DFT results

crystal & symmetry & case & theory & remark & surface energy σ [J/m^2] \\
\hline
NaLiBi & Pmmn & (001) surface & r²SCAN+rVV10 & - & 0.38 \\
Al2Se3 & Cc & (100) surface & r²SCAN & perhaps lowered by a distortion & 0.51 \\